Computed values

1. hexagonal Ru (ruthenium) (P6₃/mmc), defect pair of interstitial nitrogen and off-center fluorine substituting for ruthenium, 96-atom host supercell: r2SCAN meta-GGA F–N separation in the most stable configuration found 2.42 angstrom